1T-tantalum diselenide (wavelength: 633, thickness: 10) was studied in r2SCAN, for the best-conducting or the mean polarisation (remark: above a zero of ε1 at 2.55 eV that is too damped to count), where its energy of the first plasmon for the polarisation of highest conductivity or averaged over polarisations equals 21.83 eV.

La4Nb4W5O27 in P-3c1, trigonal (wavelength: 633, thickness: 10) was studied in r2SCAN, for the best-conducting or the mean polarisation, where its energy of the first plasmon for the polarisation of highest conductivity or averaged over polarisations equals 2.21 eV.

Within r2SCAN, for the best-conducting or the mean polarisation, Mg9GaO8 in P-3m1 is found to have an energy of the first plasmon for the polarisation of highest conductivity or averaged over polarisations of 2.41 eV.

KMoO3 in Pm-3m, cubic was studied in r2SCAN, for the best-conducting or the mean polarisation, where its energy of the first plasmon for the polarisation of highest conductivity or averaged over polarisations equals 2.15 eV.

perovskite calcium iridate was studied in r2SCAN, for the best-conducting or the mean polarisation, where its energy of the first plasmon for the polarisation of highest conductivity or averaged over polarisations equals 1.33 eV.

AlZrTe in P4/nmm, tetragonal was studied in r2SCAN+rVV10, for the best-conducting or the mean polarisation (remark: above a zero of ε1 at 1.52 eV that is too damped to count), where its energy of the first plasmon for the polarisation of highest conductivity or averaged over polarisations equals 17.40 eV.

Within r2SCAN, for the best-conducting or the mean polarisation, Zn2Al7Zr21N33 in Cm, monoclinic (wavelength: 555, thickness: 200) (remark: above a zero of ε1 at 1.83 eV that is too damped to count) is found to have an energy of the first plasmon for the polarisation of highest conductivity or averaged over polarisations of 15.72 eV.

Within r2SCAN, for the best-conducting or the mean polarisation, Rb3C6F2 in R-3m, rhombohedral is found to have an energy of the first plasmon for the polarisation of highest conductivity or averaged over polarisations of 2.40 eV.

Within r2SCAN, for the best-conducting or the mean polarisation, C17H50Br in P1, triclinic (wavelength: 633, thickness: 10) is found to have an energy of the first plasmon for the polarisation of highest conductivity or averaged over polarisations of 2.23 eV.

Li4ScTi3O8 in P-4m2, tetragonal was studied in r2SCAN, for the best-conducting or the mean polarisation, where its energy of the first plasmon for the polarisation of highest conductivity or averaged over polarisations equals 2.08 eV.

Mg3SnN in Pm-3m, cubic was studied in r2SCAN, for the best-conducting or the mean polarisation (remark: above a zero of ε1 at 1.87 eV that is too damped to count), where its energy of the first plasmon for the polarisation of highest conductivity or averaged over polarisations equals 13.83 eV.

Li3CuS8 in P21212, orthorhombic was studied in r2SCAN, for the best-conducting or the mean polarisation, where its energy of the first plasmon for the polarisation of highest conductivity or averaged over polarisations equals 2.91 eV.

Within r2SCAN, for the best-conducting or the mean polarisation, MgTi4N5 in I4/m is found to have an energy of the first plasmon for the polarisation of highest conductivity or averaged over polarisations of 2.26 eV.

Within r2SCAN, for the best-conducting or the mean polarisation, U2Re2C3 in C2/m, monoclinic (wavelength: 633, thickness: 10) (remark: above a zero of ε1 at 0.13 eV that is too damped to count) is found to have an energy of the first plasmon for the polarisation of highest conductivity or averaged over polarisations of 17.88 eV.

Within r2SCAN+rVV10, for the best-conducting or the mean polarisation, CsCu3Se3 in P63/mcm, hexagonal is found to have an energy of the first plasmon for the polarisation of highest conductivity or averaged over polarisations of 2.39 eV.

Hf31C16N16 in R3m (wavelength: 633, thickness: 10) was studied in r2SCAN, for the best-conducting or the mean polarisation, where its energy of the first plasmon for the polarisation of highest conductivity or averaged over polarisations equals 1.80 eV.

Within r2SCAN, for the best-conducting or the mean polarisation, Rb5Ge2H4 in P-1, triclinic is found to have an energy of the first plasmon for the polarisation of highest conductivity or averaged over polarisations of 1.82 eV.

protactinium monocarbide in Fm-3m, cubic was studied in r2SCAN+rVV10, for the best-conducting or the mean polarisation (remark: above a zero of ε1 at 1.11 eV that is too damped to count), where its energy of the first plasmon for the polarisation of highest conductivity or averaged over polarisations equals 5.46 eV.

C19H52Br in Pmm2, orthorhombic was studied in r2SCAN, for the best-conducting or the mean polarisation, where its energy of the first plasmon for the polarisation of highest conductivity or averaged over polarisations equals 2.47 eV.

Bi2GaO5 in C2/c, monoclinic was studied in r2SCAN, for the best-conducting or the mean polarisation, where its energy of the first plasmon for the polarisation of highest conductivity or averaged over polarisations equals 1.29 eV.

Mg5In2Ga in I4/mcm, tetragonal was studied in r2SCAN, for the best-conducting or the mean polarisation, where its energy of the first plasmon for the polarisation of highest conductivity or averaged over polarisations equals 12.10 eV.

Within r2SCAN, for the best-conducting or the mean polarisation, Bi2GaS4 in P-4m2, tetragonal is found to have an energy of the first plasmon for the polarisation of highest conductivity or averaged over polarisations of 1.76 eV.

Within r2SCAN, for the best-conducting or the mean polarisation, Cu7S3Cl4 in R3 is found to have an energy of the first plasmon for the polarisation of highest conductivity or averaged over polarisations of 1.69 eV.

Within r2SCAN+rVV10, for the best-conducting or the mean polarisation, AgCuZnAlSe4 in I-4, tetragonal is found to have an energy of the first plasmon for the polarisation of highest conductivity or averaged over polarisations of 1.35 eV.

Hf7C5Cl4 in P3m1, trigonal was studied in r2SCAN, for the best-conducting or the mean polarisation (remark: above a zero of ε1 at 1.65 eV that is too damped to count), where its energy of the first plasmon for the polarisation of highest conductivity or averaged over polarisations equals 21.44 eV.

SrY5P2S4 in P63/mmc was studied in r2SCAN, for the best-conducting or the mean polarisation, where its energy of the first plasmon for the polarisation of highest conductivity or averaged over polarisations equals 1.92 eV.

CsBa5Ta4Nb2O18 in Pmmm, orthorhombic (wavelength: 633, thickness: 10) was studied in PBEsol, for the best-conducting or the mean polarisation, where its energy of the first plasmon for the polarisation of highest conductivity or averaged over polarisations equals 1.99 eV.

Within r2SCAN+rVV10, for the best-conducting or the mean polarisation, Ta3As2 in I4/mmm, tetragonal (remark: above a zero of ε1 at 1.02 eV that is too damped to count) is found to have an energy of the first plasmon for the polarisation of highest conductivity or averaged over polarisations of 21.45 eV.

MgCu5Cd4 in P4/mmm, tetragonal was studied in r2SCAN, for the best-conducting or the mean polarisation, where its energy of the first plasmon for the polarisation of highest conductivity or averaged over polarisations equals 10.58 eV.

Within r2SCAN, for the best-conducting or the mean polarisation, Ga7N6 in R3m, rhombohedral is found to have an energy of the first plasmon for the polarisation of highest conductivity or averaged over polarisations of 1.63 eV.

NbSiSb in P4/nmm was studied in r2SCAN, for the best-conducting or the mean polarisation (remark: above a zero of ε1 at 0.45 eV that is too damped to count), where its energy of the first plasmon for the polarisation of highest conductivity or averaged over polarisations equals 19.16 eV.

Within r2SCAN, for the best-conducting or the mean polarisation, Fe7Ni3 in C2/m, monoclinic is found to have an energy of the first plasmon for the polarisation of highest conductivity or averaged over polarisations of 7.01 eV.